Hf0.5Zr0.5O2 (Pca2₁), stress-free, one Hf16Zr16O64 SQS, homogeneous ferroelectric reversal, oxygen shifting across the cation planes via the Pbcm phase | r²SCAN+rVV10 (remark: not checked against measurements) | activation barrier for ferroelectric switching: 148.2 meV per formula unit | half the switched polarization along c: 67.3 μC cm⁻²
orthorhombic Pca2_1 HfO2:Ce with Ce on 6.25% of cation sites and the dopants put into adjacent cation planes in turn, the planes normal to the polar phase's c axis, zero stress, Hf30Ce2O64 supercell, homogeneous switching with the polar and spacer layers exchanging roles | r2SCAN meta-GGA (remark: not checked against measurements; another path to the same state is lower) | activation barrier for ferroelectric switching: 55.8 meV per formula unit
ZrO2:Ge (Pca2₁, Ge on 6.25% of cation sites), stress-free, one Zr30Ge2O64 SQS, homogeneous ferroelectric reversal, oxygen shifting across the cation planes via the Pbcm phase | r2SCAN meta-GGA (remark: not checked against measurements) | activation barrier for ferroelectric switching: 160.8 meV per formula unit | relative energy of the reversed state (initial state = 0, dopants not redistributed): 0.2 meV per formula unit | half the switched polarization along c: 79.0 μC cm⁻²
wurtzite AlN co-doped with Ca (25% of cation sites) and Si (25% of cation sites), unstressed, one Al24Ca12Si12N48 SQS, uniform polarity inversion across the flat-layer hexagonal state | r²SCAN+rVV10 (remark: not checked against measurements) | activation barrier for ferroelectric switching: 320.8 meV per formula unit | relative energy of the reversed state (initial state = 0, dopants not redistributed): 10.8 meV per formula unit | half the switched polarization along c: 120.2 μC cm⁻²
Pca2₁ Hf0.5Zr0.5O2 with 3.12% Mg on cation sites, compensated by vacancies on 1.56% of O sites, (001) film biaxially strained by -3%, one Zr16Hf15MgO63 SQS, P reversal in 32 f.u., lowest path found, path unconstrained | DFT-LDA (remark: not checked against measurements; the path passes a structure below both polar states) | activation barrier for ferroelectric switching: 27.6 meV per formula unit
wurtzite-structure GaN with 4.17% of its cation sites occupied by B, uniform switching path through layered-hexagonal, (0001) film, ε_biax = +2%, one quasirandom Ga46B2N48 cell | r²SCAN+rVV10 (remark: not checked against measurements) | activation barrier for ferroelectric switching: 456.8 meV per formula unit | relative energy of the reversed state (initial state = 0, dopants not redistributed): 0.0 meV per formula unit
o-ZrO2 (Pca2₁, polar) with 3.12% of O sites vacant and uncompensated, mechanically free Zr32O62 cell, single-domain switching by way of Pbcm, oxygen traversing the cation layers | r²SCAN+rVV10 (remark: not checked against measurements) | activation barrier for ferroelectric switching: 109.4 meV per formula unit | relative energy of the reversed state (initial state = 0, dopants not redistributed): 2.0 meV per formula unit | half the switched polarization along c: 64.5 μC cm⁻²
cation-codoped polar orthorhombic Hf0.5Zr0.5O2 containing Lu (6.25% of cation sites) and Ta (6.25% of cation sites), stress-free, one Hf14Zr14Lu2Ta2O64 SQS, homogeneous ferroelectric reversal, oxygen shifting across the cation planes via the Pbcm phase | DFT-LDA (remark: not checked against measurements) | activation barrier for ferroelectric switching: 146.8 meV per formula unit | relative energy of the reversed state (initial state = 0, dopants not redistributed): 0.0 meV per formula unit | half the switched polarization along c: 66.7 μC cm⁻²